Pmmn Cu3Sn(001) on P-3m1 MgBe2N2(10-11) by r2SCAN+rVV10 (remark: this method failed a lab check: work of separation) -> separation work 0.70 J m-2
ReB2 on Si(111) by DFT-r2SCAN -> interface energy per unit area 2.12 J m-2
I41/amd YSi2(001) on P-4m2 CdZnTe2(001) [zincblende (100)] by r2SCAN+rVV10 with HSE06 band edges (remark: this method failed a lab check: a barrier's change between two metals on one substrate) -> electron injection barrier 1.03 eV, hole injection barrier 0.50 eV
P6_3/m Ba4Ta2O9(10-10)/Pnma LaLuO3(001) heterojunction by r2SCAN+rVV10 with HSE06 band edges -> valence band offset ΔEv (positive if lower in LaLuO3) 0.81 eV, conduction band offset ΔEc (positive if lower in LaLuO3) -0.14 eV